Nb substituting for one Ru atom at a depth of 0.7 Å in Ru(101̄0) by BEEF-vdW on rescaled rev-vdW-DF2 geometries (remark: the same calculation in rev-vdW-DF2 missed its lab check on pure metals) -> substitutional energy of Nb at the Ru site (μ_Nb and μ_Ru from the pure solids) -1.01 eV, E_segr from a like site at 4.6 Å depth to this site (negative if exothermic) -0.38 eV